DFT results

According to PET-OMat-S (machine-learned potential), a (11-20)-oriented PdNiIn3 surface (P3m1) (6.7 Å film) has a surface energy per unit area of 0.8 J/m^2.